DFT results

rev-vdW-DF2//r2SCAN+rVV10 predicts that TiCl4 adsorbed on methylated amorphous SiO2 with 2.8 Si-CH3/nm² and 1.4 OH/nm² (model of SiOCH) (simulation cell cross-section 1.45 nm²) (remark: not checked against measurements; one patch of a glass that a learned potential made; the slab may have a lower form) has a molecular adsorption energy, E(surface + molecule) − E(surface) − E(molecule) of -0.43 eV.
DD-PBE0 on HSE06 geometries gives a defect pair of a fluorine-on-oxygen substitution and a missing gallium atom in beta-Ga2O3 (charge: -1 e, spin: 1/2, sites: Ga (CN 4, avg. Ga–O 1.84 Å) and O (CN 3, avg. O–Ga 1.91 Å), point group: ~Cs) a total spin-up minus spin-down population of the F atoms of 0.00 electrons, a total spin-up minus spin-down population of the Ga atoms of -0.02 electrons and a total spin-up minus spin-down population of the O atoms of 1.02 electrons.
r2SCAN-D4//ωB97X-D3(BJ) predicts that OH⁻ formation from TiF(OH)2 by gas-phase DEA with loss of neutral TiF(OH) (remark: not checked against measurements) has a thermodynamic threshold energy at 0 K of 3.54 eV.
PBEsol ΔSCF on HSE06 geometries predicts that a C atom (bonded to 4 Si at 1.90 to 1.96 Å; 1.9 Å from the defect's centre; 1.2 Å into the 4H-SiC from the interface at the Si face (0001) of 4H-SiC) at a Si dangling bond (backed by three C) (charge 0; spin moment 1 μB; 0.7 Å into the 4H-SiC from the interface at the Si face (0001) of 4H-SiC) in a stack of model 3 of SiO2 on polar 4H-SiC surfaces (remark: atoms' shifts narrowly missed their lab check; one small model of the interface; the mean of any spin-split line) has an E_B(C 1s) − ⟨E_B⟩(C 1s inside defect-free 4H-SiC) of 0.42 eV.
RPBE//rev-vdW-DF2 predicts that the elementary step CHC* + * → C2* + H* on Ru(10-15) has a forward barrier E_a,fwd, referenced to the adsorbed reactant of 0.81 eV.
r2SCAN+rVV10 gives P42/nmc tetragonal Hf0.5Zr0.5O2, La on 12.5% of cation sites, compensating O vacancies on 3.12% of O sites (in-plane lattice fixed to the polar phase's (001) plane at 0% biaxial strain, most stable orientation of this phase, one Hf14Zr14La4O62 special quasirandom structure) (remark: not checked against measurements; the tetragonal cell is distorted, and is tetragonal only on average) a smallest of the three pseudocubic lattice parameters of 5.112 Å, a b_pc (a_pc ≤ b_pc ≤ c_pc) of 5.153 Å and a longest pseudocubic lattice constant of 5.287 Å.
scalar-relativistic r2SCAN predicts that a single gas-phase pair of neutral Cr and Sb atoms (lowest state identified, spin-unrestricted SCF) has a N_α − N_β at R = 0.35 Å of 1, a N_α − N_β at R = 0.4 Å of 1, a N_α − N_β at R = 0.45 Å of 3, a N_α − N_β at R = 0.5 Å of 1, a N_α − N_β at R = 0.6 Å of 1 and a N_α − N_β at R = 0.7 Å of 1.
r2SCAN+rVV10 gives (0001)-oriented wurtzite AlN between short-circuited oxygen-terminated IrO2(101) electrodes (8 cation planes thick, rutile IrO2 strained to fit the film, single domain, polarized from bottom to top, with one N moved from the film's outermost layer into the electrode at the top interface, one per 50 Å², neutral cell, planes counted from the interface that the polarization points away from) (remark: not checked against measurements; an electrode reconstructed; the vacancy moved or changed its form; the defect is spread over several sites) an out-of-plane component of the cation–anion relative polar displacement for cation layer 1 of 0.98 Å, an out-of-plane component of the cation–anion relative polar displacement for cation layer 2 of 0.57 Å, an out-of-plane component of the cation–anion relative polar displacement for cation layer 3 of 0.57 Å, an out-of-plane component of the cation–anion relative polar displacement for cation layer 4 of 0.57 Å, an out-of-plane component of the cation–anion relative polar displacement for cation layer 5 of 0.57 Å and an out-of-plane component of the cation–anion relative polar displacement for cation layer 6 of 0.57 Å.
HSE06-D3//r2SCAN+rVV10 gives bare m-HfO2(-111) with adsorbed SiCl4 (coverage 0.76 per nm², reacted: split into SiCl3 (on Hf and O) and Cl (on Hf), 1 Si-Cl bond opened) (remark: not checked against measurements; other products may be lower) an adsorption energy with surface reaction, referenced to the gas-phase molecule (exothermic negative) of -3.13 eV.
B2GP-PLYP-D3(BJ)//ωB97X-D3(BJ) gives the dissociative (e,2e) reaction of gas-phase SnCl4(NH3) leading to neutral SnCl3(NH3) and the Cl⁺ ion (remark: not checked against measurements) a thermodynamic threshold energy at 0 K of 16.23 eV.
rev-vdW-DF2 gives the elementary step CH2CH2OH* + * → CH2CHOH* + H* on Rh(111) (remark: not checked against measurements) a ΔE of reaction with adsorbates at infinite separation of -0.30 eV.
r2SCAN ΔSCF on r2SCAN+rVV10 geometries gives a C atom (bonded to 2 H and 2 C; C-C 1.50 to 1.52 Å) of gaseous butanal (in the isolated-molecule limit) a C 1s core ionization energy (vacuum-level reference, calibrated using one measured peak) of 291.14 eV, a ΔBE(C 1s) vs. gas-phase CH4 (reference C bonded to 4 H) of 0.30 eV, a ΔBE_initial(C 1s) vs. C bonded to 4 H in CH4(g) of 1.04 eV and a final-state relaxation contribution to the C 1s chemical shift from carbon bonded to 4 hydrogen atoms in the free CH4 molecule of -0.74 eV.
LAK ΔSCF on r2SCAN geometries gives an O atom (neighbours In at 2.06 Å (which has 5 O), In at 2.13 Å (4 O), In at 2.25 Å (6 O), In at 2.38 Å (5 O); 2.56 Å from the defect) at interstitial H (charge -1; as H on metal; nearest metals In at 1.9 Å, In at 2.0 Å, Ga at 3.2 Å, Ga at 3.3 Å and In at 3.3 Å) in a-In–Ga–Zn–O with cation ratio In:Ga:Zn = 2:1:1 (remark: not checked against measurements; a learned potential made the glass; usually not the lowest form at this charge; without the cell's charged background, about 0.2 eV higher per unit of positive charge) an O 1s XPS binding energy shift vs. the mean over O atoms in the defect-free film of -0.08 eV.
RPBE//rev-vdW-DF2 gives SiIOH surface species on a Mo3Si(110) slab with silicon termination (remark: the same calculation in rev-vdW-DF2 missed its lab check) a formation energy relative to H2O(g), SiH4(g), HI(g) and H2(g) of -1.78 eV.
rev-vdW-DF2 predicts that the reaction MoO2Br2* + Si* → MoO2Br* + SiBr* on Mo(110) precovered with 10.7 Si per nm² (cell cross-section 1.12 nm^2) (remark: this method missed its lab check on clean surfaces' barriers; the surface itself rearranges; only an estimate, as no saddle converged) has a transition-state energy relative to that on the clean surface, both referenced to the gas phase of 2.57 eV.
r²SCAN predicts that a lead-on-silicon substitution in β-Si3N4 [P6_3/m, #176] (q = -2) (remark: such values missed their lab check) has an initial-state chemical shift of the silicon 2p binding energy for one atom 3.7 Å from the centre of the defect, referenced to the perfect lattice of -1.86 eV and an initial-state chemical shift of the silicon 2p binding energy for one atom 3.9 Å from the centre of the defect, referenced to the perfect lattice of -1.88 eV.
r2SCAN+rVV10 gives Zn/O co-substituted wurtzite Al0.67Sc0.33N (2.08% of cation sites Zn, 2.08% of anion sites O) (fully relaxed, single Al31Sc16ZnN47O SQS, single domain) (remark: not checked against measurements) a piezoelectric tensor element e33 of 2.79 C m⁻², a piezoelectric tensor element e31 of -0.77 C m⁻², a piezoelectric tensor element e15 of -0.26 C m⁻² and an effective thin-film piezoelectric coefficient e31,f of -2.67 C m⁻².
HSE06 gives H at an interstitial site in amorphous In-Ga-Zn oxide (In:Ga:Zn = 2:1:2 at. ratio) (E_F − E_CBM = 0, Δμ = 0 with respect to ½H2) (remark: a learned potential made the glass; not checked against measurements; some of its traps are shallow in r2SCAN, and may ionise in a larger cell) a formation energy standard deviation among defect sites, charge -1 of 0.39 eV.
TASK on r2SCAN geometries predicts that InP:Si (F-43m, [Si] = 1.2×10²¹ cm⁻³, 6.25% of the In sublattice) (regular array of uncharged dopant atoms, r2SCAN+rVV10-optimized cell of the undoped host, spin-orbit effects omitted) (remark: not checked against measurements; the sampled k-points may miss some valleys) has a Fermi level referenced to the CBM in the charged, jellium-compensated undoped cell with as many conduction electrons of 0.865 eV.
HSE06 on r2SCAN geometries predicts that an In atom (bonded to 4 O; 3.94 Å from the defect) at an O vacancy (charge 0; the missing O was bonded to 1 In, 1 Ga and 1 Zn; nearest metals Zn at 1.7 Å, In at 1.7 Å, Ga at 2.8 Å, In at 3.1 Å and Ga at 3.3 Å) in underdense amorphous InGaZnO4 of density 5.24 g/cm³ (remark: such values missed their lab check, which had only other elements; a learned potential made the glass; the sign means little, as η is near 1) has a QCC C_Q for In-115 of 304 MHz.
r²SCAN predicts that Re-Al divacancy in AlRe2 [I4/mmm, #139] (remark: not checked against measurements; a lower path may exist; uses lower magnetic states in which it wasn't relaxed) has a pressure derivative of the migration enthalpy, ∂H_m/∂p, for jumps within the basal plane of 3.9 Å³, a ν* (Vineyard), ⊥ c of 11 THz and a magnitude of the imaginary frequency at the saddle point for basal-plane migration of 2.1 THz.
LC-ωPBE-D3(BJ)/SMD//B3LYP-D4 predicts that the aqueous cleavage of the Si-Si bond of Si(OSiH3)(SiH3)(OH)-SiH3 (a cluster model of silicon with oxygen) by OH⁻ (microsolvated by 3 extra waters, 1 mol/L etchant, associative route) (remark: this method missed its lab check) has a free energy of the product complex with respect to the isolated reactants at 25 °C of -111.7 kJ mol⁻¹.
r2SCAN+rVV10 gives wz-GaN with a cation-site Y concentration of 25% (stress-free, one Ga36Y12N48 SQS, homogeneous ferroelectric reversal along the path through the layered-hexagonal nonpolar reference) a volume per cation at the transition state of 24.95 Å³, an axial ratio c/a at the transition state of 1.370 and a theoretical bandgap (at the transition state) of 1.50 eV.
ωB97M-V//PBE0-D3(BJ) gives gaseous Cu(nacnac) (nacnac: N,N'-dimethyl-2,4-pentanediiminato) a ground-state spin multiplicity of 1.